At the r2SCAN level, orthorhombic Cu₂S₂SiTe in Imm2 (with the lattice vectors of Cu₂GeS₂Te) shows a G_Hill of 33.65 GPa, a VRH Young's modulus of 85.60 GPa, a Hill-averaged Poisson ratio of 0.272, a longitudinal acoustic velocity (polycrystalline average) of 4.830 km s⁻¹ and a polycrystalline shear wave velocity of 2.704 km s⁻¹.
At the PET-OMat-S (machine-learned potential) level, ErPdAs2 in P4/nmm (remark: not the ground state) shows a G_Hill of 40.73 GPa, a VRH Young's modulus of 106.4 GPa, a stiffness matrix element C11 of 135.7 GPa, a stiffness matrix element C12 of 65.34 GPa, a stiffness matrix element C13 of 74.92 GPa and a stiffness matrix element C33 of 124.6 GPa.
At the MACE-MPA-0 (machine-learned potential) level, tetragonal Ag₂InO₄ in I4₁/a shows a G_Hill of 39.22 GPa, a VRH Young's modulus of 106.2 GPa, a stiffness matrix element C11 of 204.4 GPa, a stiffness matrix element C12 of 104.0 GPa, a stiffness matrix element C13 of 78.93 GPa and a stiffness matrix element C33 of 169.2 GPa.
According to Stillinger-Weber (force field), orthorhombic HgSe₄Zn₃ in Fmm2 (Amm2-ordered) has a G_Hill of 25.70 GPa, a VRH Young's modulus of 67.95 GPa, a maximum zone-centre vibrational frequency of the computational cell of 326.1 cm-1, an energy relative to the ordered Pmm2 structure of -1.247 meV/atom, a Hill-averaged Poisson ratio of 0.322 and a longitudinal acoustic velocity (polycrystalline average) of 3.985 km s⁻¹.